We ran DFT-r2SCAN on a substitutional zirconium impurity at the tungsten site (Zr_{W}) in Al2 W1 Zn1 (I-4m2) (1 out of 9) and found that its density of states N(E) averaged over approximately EF ± 0.4 eV is 0.235 states/eV per atom. When Lu1 O6 Sc1 Y2 (P-6m2) is calculated with DFT-r2SCAN, the enthalpy of formation is -3.82 eV atom⁻¹. We ran WC on a substitutional niobium impurity at the cobalt site (Nb_{Co}) in delafossite PdCoO2 (R-3m) (dopant: Nb, 25%) (remark: doubtful: the smearing may have much effect on the result) and found that its net spin magnetisation per cell is 0.000 Bohr magnetons and its largest atomic spin magnetic moment is 0.000 Bohr magnetons. We ran DFT-PBEsol on a (010)-oriented surface of Ge1 Si5 (P21/m) (H-terminated 5.8 Å slab) and found that its EA is 3.38 eV. When Ca2Pt2In (C2/c) is calculated with r2SCAN+SOC (remark: doubtful: it includes the strain energy of another functional's geometry), the enthalpy of formation is -0.95 eV atom⁻¹. When a (101)-oriented surface of Pd5 Sc4 Y1 (P4/mmm) (6.5-Å-thick slab) is calculated with DFT-HSE06, the density of states N(E) averaged over approximately EF ± 0.2 eV is 0.582 states/eV per atom. We ran DFT-HSE06 on a (100)-oriented surface of Si2 Ta2 W1 (P4/mbm) (13.1-Å-thick slab) and found that its density of states N(E) averaged over approximately EF ± 0.2 eV is 0.292 states/eV per atom. When the (11-20) surface of TiAlN2 (R-3m) (4.3 Å film) is calculated with DFT-r2SCAN, the mean distance to the closest neighbouring atom is 2.018 angstrom, the distance between the top and bottom atomic planes of the slab is 2.850 angstrom and the min. internuclear distance is 1.976 angstrom. We ran DFT-HSE06 on Al2 Au2 Zr1 (P4/nmm) (remark: doubtful: it includes the strain energy of another functional's geometry) and found that its enthalpy of formation is -0.53 eV atom⁻¹. Measurements on undoped Zn2TiO4 (cubic inverse spinel, Fd-3m) find an optical gap of 3.44 eV (direct Tauc plot, phase assigned within multiphase powder, diffuse reflectance Tauc plot). We ran evGW0@r2SCAN on a substitutional iron impurity at the zinc site (Fe_{Zn}) (4-fold site) in dizinc titanate (Zn2TiO4) (P4322) (1 out of 8) (remark: doubtful) and found that its theoretical maximum gap around the Fermi energy is 2.809 eV. When Fe2 Hf3 Ni1 (P4/mmm) is calculated with DFT (LDA), the density of states N(E) averaged over approximately EF ± 0.4 eV is 0.832 states/eV per atom. We ran DFT-r2SCAN on a (100)-oriented surface of Au1 Ba1 Sn3 (I4mm) (10.0-Å-thick slab) and found that its E_surf is 0.48 J m⁻². We ran r2SCAN+SOC on a neutral vacancy on the germanium sublattice (V_{Ge}) (site 1 of 5) in C2 Ge5 Si5 (P1) (supercell size: 48 atoms, reference: pure elements) (remark: doubtful: it includes the strain energy of another functional's geometry) and found that its E_f is 0.29 eV. We ran DFT-r2SCAN on Zn substituting for Ru in RuAl2 (Fddd) (1 in 8) and found that its a-axis length is 4.699 angstrom, its cell parameter along the b axis is 8.013 angstrom, its lattice parameter c is 8.895 angstrom, its average nearest-neighbor distance at the 10-coordinate dopant site is 2.680 angstrom and its relative variation of the volume per atom is 1.544 %. We ran rVV10 on Mn1 Ru1 Se2 (P-4m2) and found that its minimum optical phonon frequency ω_min at the Γ point (imaginary modes negative) is 90.86 cm^-1. When Ba4 O12 Ru3 Ta1 (R-3m) is calculated with PBEsol+DMFT, the largest screened d-shell local moment in the paramagnetic phase is 0.861 Bohr magnetons and the highest instantaneous on-site magnetic moment of the d electrons is 1.608 Bohr magnetons.